First-principles data

With DFT-r2SCAN, we obtain for a Ga atom (bonded to 4 O; 3.93 Å from the defect) at an O vacancy holding one H (charge -1; as H on metal; the missing O was bonded to 2 In and 2 Zn; nearest metals Zn at 1.7 Å, Zn at 1.9 Å, In at 2.7 Å, In at 2.7 Å and Ga at 3.2 Å) in InGaZnO4 quenched into the amorphous state at 270 K ps⁻¹ (remark: not checked against measurements; a learned potential made the glass; metals trap two of the electrons, and in HSE06 such forms are almost never as stable as charge +1; includes a lasting rearrangement of the glass; without the cell's charged background, about 0.2 eV higher per unit of positive charge; with the core hole its sign may differ) an initial-state Ga 1s core-level shift (CLS) from the mean Ga binding energy in the defect-free film of 0.41 eV and an initial-state Ga 1s core-level binding energy shift relative to the same atom in the defect-free structure of 0.34 eV.